chalcopyrite AgGaTe2, electron carriers | HSE06+SOC | highest power factor over relaxation time (300 K) 1.2 ×10¹⁰ W/(m K² s) | highest power factor over relaxation time (600 K) 7.3 ×10¹⁰ W/(m K² s) | highest power factor over relaxation time (900 K) 21 ×10¹⁰ W/(m K² s)
Ga4GeSb2Te [No. 121] | r2SCAN+SOC (remark: The undoped crystal's own electrons and holes change the coefficient by 10 μV/K or more up to 10¹⁸ per cm³ at 600 K and up to 10¹⁹ at 900 K, and the second set's often at heavier doping and lower temperature too. Those values, of which some even have their sign reversed, hang on the gap, and on giving electrons and holes the same relaxation time. r2SCAN usually makes a gap too narrow. HSE06 gives these bands a gap of 0.74 eV) | undoped conductivity over relaxation time (a, 300 K) 0.00058 ×10¹⁸ per Ω m s | undoped conductivity over relaxation time (a, 600 K) 0.083 ×10¹⁸ per Ω m s | undoped conductivity over relaxation time (a, 900 K) 0.59 ×10¹⁸ per Ω m s | undoped conductivity over relaxation time (c, 300 K) 0.00052 ×10¹⁸ per Ω m s | undoped conductivity over relaxation time (c, 600 K) 0.074 ×10¹⁸ per Ω m s | undoped conductivity over relaxation time (c, 900 K) 0.51 ×10¹⁸ per Ω m s
Ba3LaBiS6 [R-3c], at 300 K | r2SCAN+rVV10 | lattice thermal conductivity within one 100 nm grain (a) 0.93 W/(m K) | lattice thermal conductivity within one 100 nm grain (b) 0.93 W/(m K) | lattice thermal conductivity within one 100 nm grain (c) 1.4 W/(m K)
Hf3O3N2 [No. 8], holes in the valence band | HSE06+SOC | highest power factor over relaxation time (300 K) 16 ×10¹⁰ W/(m K² s) | highest power factor over relaxation time (600 K) 31 ×10¹⁰ W/(m K² s) | highest power factor over relaxation time (900 K) 41 ×10¹⁰ W/(m K² s)
Ti3N [No. 182] | r2SCAN | phonon-limited resistivity at 300 K 86.0 μΩ cm
CaZnSn [P63mc] | r2SCAN | mean phonon frequency (Ca) 171 cm-1 | mean phonon frequency (Zn) 125 cm-1 | mean phonon frequency (Sn) 113 cm-1
V2O3F [No. 63] | r2SCAN+U | isochoric specific heat at 298 K 0.657 J/(g K)
Sr2TaO3N [No. 71] | r2SCAN | energy of formation -2.75 eV/atom
AuIrSe2 [No. 166] | r2SCAN (remark: has imaginary modes) | most imaginary phonon frequency -10 cm-1 | highest phonon frequency 284 cm-1
Y2Si3O3N4 [No. 113] | r2SCAN | mean on site force constant (Y) 183 N/m | mean on site force constant (Si) 645 N/m | mean on site force constant (O) 288 N/m | mean on site force constant (N) 387 N/m
scheelite-type SrCrO4 | r2SCAN | electron Frohlich coupling 5.68 | hole Frohlich coupling 6.58 | mean longitudinal polar phonon 40 meV
CaTiN2 [Pmmn] | HSE06+SOC | undoped Seebeck coefficient (a, 900 K) -358 μV/K | undoped Seebeck coefficient (b, 900 K) -347 μV/K | undoped Seebeck coefficient (c, 900 K) 1209 μV/K
Nb2BN [No. 63] | r2SCAN | vibrational free energy (50 K) 71 meV/atom | vibrational free energy (100 K) 70 meV/atom | vibrational free energy (200 K) 63 meV/atom | vibrational free energy (298 K) 49 meV/atom | vibrational free energy (600 K) -29 meV/atom | vibrational free energy (1000 K) -188 meV/atom
GaAlBi2 [No. 160] | r2SCAN+rVV10 | mean phonon frequency 145 cm-1 | Debye temperature of the mean phonon frequency 278 K | widest phonon gap 71 cm-1 | zero point energy 26.9 meV/atom | isochoric specific heat at 298 K 0.183 J/(g K)
BaLaZrN3 [No. 11], at 600 K | r2SCAN | lattice thermal conductivity (a) 2.3 W/(m K) | lattice thermal conductivity (b) 2.5 W/(m K) | lattice thermal conductivity (c) 2.0 W/(m K)
ZrS3 [No. 63], holes in the valence band | HSE06+SOC | highest power factor over relaxation time (300 K) 11 ×10¹⁰ W/(m K² s) | highest power factor over relaxation time (600 K) 32 ×10¹⁰ W/(m K² s) | highest power factor over relaxation time (900 K) 48 ×10¹⁰ W/(m K² s)